| Compound | Space group | Case | Theory | Result | observed |
|---|---|---|---|---|---|
| titanium tetrafluoride | #176 | - | r²SCAN+U+rVV10 | theoretical density 2.83 g/cc | TiF4 (Pnma): density 2.8 g/cm³ (298 K) |
| intermetallic Fe$_4$Rh$_3$Ir$_9$ | #123 | - | r²SCAN | shear modulus 166 GPa; Young's modulus of elasticity 418 GPa | - |
| Be3WMo2N6 | P3m1 | - | r²SCAN | shear modulus 190 GPa; Young's modulus of elasticity 470 GPa | - |
| Ti$_3$VCrMnC | #216 | - | r²SCAN | shear modulus 83 GPa; Young's modulus of elasticity 205 GPa | - |
| Ac2Cu2O5 | Pbam | - | r²SCAN+U | computed electronic band gap 1.45 eV | - |
| Ca$_8$La$_{12}$Fe$_8$AgC$_{12}$Sb$_7$ | #225 | - | r²SCAN | magnetic moment per atom 0.00 Bohr magnetons per atom | - |
| Pd$_8$As (palladium arsenide) | #65 | double counting: fixed, bands: r2scan, kelvin: 600 | r²SCAN+DMFT at 600 K with a fixed double counting | magnetic-ion character at the poorer band edge in DMFT, set to 0 if gapless or if a wide band determines the gap 0.00 % | - |
| Li5Mn7O16 | Pnnm | - | r²SCAN+U | ΔH$_f$ -2.08 eV/atom | - |
| Li4CuTiSi2O9 | P4mm | - | r²SCAN | ΔH$_f$ -2.57 eV/atom | - |
| tetragonal cesium azide | - | - | r²SCAN | atomic volume 21.9 A^3/atom | - |
| intermetallic Sr$_2$PdPt | #38 | - | r²SCAN+rVV10 | theoretical density 7.57 g/cc; E$_{hull}$ (compound itself excluded from the hull) 16 meV atom⁻¹; E$_{coh}$ 4.32 eV/atom; electronic DOS g(E$_F$) 0.13 per eV per atom | - |
| ZnV$_3$O$_4$ (zinc vanadium oxide) | #221 | (112) surface | r²SCAN | E$_{surf}$ 1.39 J m-2 | - |
| AgMn4AsTe3 | Pmm2 | (010) surface | r²SCAN+rVV10 | E$_{surf}$ 0.67 J m-2 | - |
| monoclinic Sr$_2$MnMoO$_6$ | - | partner: GaAs(110) | a learned potential, on a structure that it relaxed and DFT didn't | work of adhesion at the interface with GaAs(110) by machine-learned force field (MLFF-optimised geometry, not DFT-optimised) 0.66 J m-2; MLIP wetting ratio with GaAs(110) (MLIP-relaxed structure, no DFT relaxation) 0.31; interfacial energy with GaAs(110) from a machine-learning potential (structure relaxed with the potential, not DFT) 1.26 J m-2 | - |
| Y$_2$Mn$_3$P$_4$ (yttrium manganese phosphide) | #64 | - | r²SCAN+rVV10 | computed electronic band gap 0.00 eV | - |
| Cs$_2$BeCl$_4$ (cesium beryllium chloride) | #62 | - | r²SCAN0 | computed smallest direct gap 8.02 eV; bandgap calculated with spin–orbit coupling (SOC) 8.00 eV; theoretical density 3.19 g/cc; E$_{hull}$ (compound itself excluded from the hull) -28 meV atom⁻¹ | - |
| Cu$_2$AuAsS$_4$ | #121 | (101) surface | r²SCAN+rVV10 | E$_{surf}$ 0.36 J m-2 | - |
| NaLiS (sodium lithium sulfide) | #129 | - | r²SCANh | width of the stable potential window against sodium 1.89 V | - |
| Al3Si | P2/c | - | r²SCAN | atomic volume 17.4 A^3/atom | - |
| Mn2Ni2SbAs | F-43m | - | r²SCAN | theoretical density 7.38 g/cc; E$_{hull}$ (compound itself excluded from the hull) 18 meV atom⁻¹; E$_{coh}$ 3.91 eV/atom; electronic DOS g(E$_F$) 0.31 per eV per atom | - |
| CuZn2FeO4 | P-3m1 | - | HSE06 | computed smallest direct gap 1.87 eV; theoretical density 5.53 g/cc; E$_{hull}$ (compound itself excluded from the hull) 30 meV atom⁻¹ | - |
| CsAu | Cmcm | no spin | r²SCAN | theoretical density 6.83 g/cc; E$_{coh}$ 2.41 eV/atom | CsAu (CsCl type, Pm-3m): density 7.065 g/cm³ |
| Li2B3O4N | I-4m2 | - | AFQMC on cohesion (against r²SCAN) | ΔE$_{coh}$ (AFQMC − DFT) -0.03 eV/atom | - |
| Sb3Te7 | P-3m1 | - | r²SCAN+rVV10 | ΔH$_f$ -0.08 eV/atom | - |